First-principles data

1. (101) surface of α-cristobalite SiO₂ with a single-silanol density of 4.9 nm⁻², O atom (in CoHO2; bonded to O and Co; accepting an H bond from O) of the adsorbed product of the step O-Co(C5H5)* + H2O2 → O-Co(OOH)* + CpH (earlier: CoCp2 binds at O-H and loses Cp as CpH), θ = 0.61 nm⁻²: r²SCAN on r²SCAN+rVV10 geometries (remark: the product may have lower forms) initial-state Bader charge of O (no core hole) -0.58 e, Bader charge on core-ionised O, counting the hole's positive charge -0.32 e, ground-state local spin moment of O 0.15 Bohr magnetons, site-resolved O spin moment after core-hole creation 0.04 Bohr magnetons, ΔN_Bader of the adsorbate (core-hole state minus ground state, overestimates charge transfer) 0.32
2. a Si vacancy with added H near the interface of SiO2 on Si0.75Ge0.25(001) strained to Si, 0.9 Å into the Si0.75Ge0.25 from interface 1: hybrid DFT (HSE06) (remark: one site in one model; the passivant doesn't stay bonded at the defect; the defect moves or rebonds away from this site) net magnetic moment (spin only) in charge state +1 0.00 Bohr magnetons, d(H–Si), shortest bond of the H atom, q = +1 1.493 Å, IAO partial charge on H (charge state +1) -0.09 e
3. HfO₂ in Pca2₁, Ta–H defect pair (Ta_Hf–Hᵢ), charge -2, C1 symmetry, local vibrational mode: the 2nd highest of 3: HSE06 at r²SCAN's lattice ω_harm 1334 1/cm
4. reaction of Zr(CH₃O)Cl₃ with CH₃OH to form Zr(CH₃O)₂Cl₂ and HCl in the gas phase: transition-state theory with Eckart tunneling on ωB97M-V//ωB97X-D3(BJ) (remark: this method missed its lab check on rates) log10(k_∞/k_coll) at 100 °C -5.7, log10(k_∞/k_coll) at 200 °C -5.6, log10(k_∞/k_coll) at 300 °C -5.4, log10(k_∞/k_coll) at 400 °C -5.3
5. Ru in P6₃/mmc, pair of substitutional titanium (replacing ruthenium) and interstitial nitrogen atoms, 96 atoms in the defect-free supercell: PBEsol on rescaled r²SCAN geometries (remark: not checked against measurements) binding energy (most stable structure identified, positive for attraction and negative for repulsion) 0.924 eV
6. bare (0001) surface of α-Al₂O₃, ordered monolayer of the phosphonic acid C11H26NO3P (R-PO(OH)2 → RPO3H* + H*, R = 11-aminoundecyl, H* on a surface anion): optB88-vdW on rev-vdW-DF2 geometries (remark: not checked against measurements; a small difference, which magnifies errors; at one density or more, protons moved, so the layer isn't quite the equation's product; at one density or more, includes a rearrangement of the surface) differential reaction energy per molecule from 2.56 to 3.41 molecules/nm² (negative = favorable) -3.0 eV, differential reaction energy per molecule from 3.41 to 5.11 molecules/nm² (negative = favorable) -4.7 eV
7. CH₃O* on (CH₃)₃CN-precovered Mo(321), 3.0 (CH₃)₃CN nm⁻², simulation cell of 1.67 nm² in the surface plane: optB88-vdW//rev-vdW-DF2 (remark: the same calculation in rev-vdW-DF2 missed its lab check on clean surfaces; the layer has a lower arrangement that the search missed; the search may have missed a lower arrangement of the layer; the clean surface's cell may differ in width) shift in adsorption energy vs. the clean surface (positive if weaker) 0.16 eV
8. In-Ga-Zn oxide (amorphous, 3:1:2 metal atomic ratio), O atom (neighbours Zn at 1.98 Å (which has 4 O), Ga at 2.01 Å (5 O), In at 2.14 Å (5 O), In at 2.37 Å (4 O); 2.31 Å from the defect) at an O vacancy with one H 4.0 Å away (charge -1; as H on metal; the missing O was bonded to 2 In and 2 Zn; the metals nearest to the vacant site are In at 1.3 Å, In at 1.7 Å, In at 2.8 Å, Zn at 3.8 Å and Ga at 3.8 Å): DFT (r2SCAN) (remark: not checked against measurements; a learned potential made the glass; metals trap two of the electrons, and in HSE06 such forms are almost never as stable as charge +1; without the cell's charged background, about 0.2 eV higher per unit of positive charge; with the core hole its sign may differ) initial-state O 1s core-level binding energy shift relative to the O average in the defect-free film -0.65 eV, initial-state chemical shift of the O 1s XPS binding energy from the same atom's defect-free value -0.63 eV
9. diamond cubic Si, Au–N defect pair (AuSi–NSi), lowest-energy structure taken separately for each charge: hybrid DFT (HSE06) Ω_rel for q = -1 with E_F at the valence-band maximum -17.9 Å³, relaxation volume ΔV_rel of the -1 charge state, Fermi energy at the conduction band edge -15.1 Å³, biaxial strain coefficient of the defect formation energy ((001) plane, tensile positive), lowest value over all orientations, charge state -1, Fermi energy at the valence-band edge 87 meV/%, largest (most positive) strain derivative of the formation energy among defect orientations, (001) biaxial tension, charge state -1, Fermi level at the valence band maximum 163 meV/%, minimum ∂E_form/∂ε over orientations, uniaxial tension along [110] with lateral relaxation, charge state -1, Fermi level at E_v 28 meV/%, maximum strain derivative of the defect formation energy over orientations, uniaxial tension along [110], charge state -1, Fermi level at the VBM 125 meV/%
10. clean m-ZrO₂(1̄11), C atom (bonded to O and Co; one of 5 alike) of intact adsorbed dicobalt hexacarbonyl tert-butylacetylene, θ = 0.75 nm⁻²: r²SCAN ΔSCF on r²SCAN+rVV10 geometries (remark: its lab check passed, but had no case like this; at best metastable, as a reacted form is lower; less sure, as electrons probably drifted into a level that the hole pulls down) C 1s BE (vs. E_vac of the adsorbate-free surface, one-point calibration to experiment) 292.04 eV
11. amorphous In-Ga-Zn oxide (In:Ga:Zn = 5:1:3), O atom (bonded to 3 In; 3.62 Å from the defect) at an O vacancy (charge +2; the missing O was bonded to 2 In and 2 Zn; nearest metals In at 2.1 Å, Zn at 2.2 Å, In at 2.6 Å, Zn at 2.8 Å and In at 3.4 Å): HSE06 on r²SCAN geometries (remark: such values missed their lab check; a learned potential made the glass) ¹⁷O quadrupole coupling constant (C_Q) 6.09 MHz
12. the reaction Ir(acac)(CO)2* → Ir(CO)2* + acac* on Ir(211) precovered with 1.6 acac per nm², 1.82 nm² cell, acac: acetylacetonate: rev-vdW-DF2 (remark: the layer has a lower arrangement that the search missed; the barrier may be too high, as the path starts above the reactants' lowest state; the layer rearranges into a higher form than its reference, and a lower one may exist; the search may have missed a lower arrangement of the layer) TS Ir···O distance (bond cleavage) 2.54 Å, ν_imag of the transition state (magnitude, slab frozen) 45 1/cm, transition-state net Bader charge of the adsorbate -0.55 e, ZPE correction to the forward barrier -0.01 eV
13. RuTi in Pm3̄m, vacancy-assisted In migration, Ru-site substitutional–vacancy pair, vacancy also on the Ru site: RPBE on r²SCAN geometries (remark: not checked against measurements; a structure wasn't relaxed in its final electronic state; an upper bound; activation energies built on it missed their lab check) migration energy for three-dimensional diffusion 3.85 eV, maximum saddle-point energy of the dopant-moving jumps, with the lowest dopant–vacancy pair as zero 1.33 eV
14. amorphous In-Ga oxide (In:Ga = 1:1), O atom (bonded to 2 In and 2 Ga; 2.84 Å from the defect) at an O vacancy with one H 3.4 Å away (charge -1; as H on metal; the missing O was bonded to 3 In and 1 Ga; the metals nearest to the vacant site are In at 1.5 Å, In at 2.0 Å, Ga at 2.2 Å, In at 3.3 Å and Ga at 3.6 Å): HSE06 on r²SCAN geometries (remark: such values missed their lab check; a learned potential made the glass; metals trap two of the electrons, and in HSE06 such forms are almost never as stable as charge +1) ¹⁷O quadrupole coupling constant (C_Q) -2.44 MHz